Computed values

r2SCAN+rVV10 predicts that Tl2ReCl2Br4 (C2/m) (remark: not the ground state) has a volume of 28.5 A^3/atom.
r2SCAN meta-GGA predicts that the (10-10) facet of ZrRuAl (P-62m, #189) (8.4 Å film) has a surface energy γ of 1.82 J/m².
BEEF-vdW gives In substituting for Sn in Mg2SnGeN4 (Pmn21) (1 in 4) a net spin magnetisation per cell of 0.999 Bohr magnetons and a largest atomic spin magnetic moment of 0.142 Bohr magnetons.
optPBE-vdW gives a substitutional As impurity at the Ge site (site 1 of 3) in ordered Ge0.75Si0.25 (Pmma, #51) (1 in 24) a calculated HOMO-LUMO gap of 0.000 eV.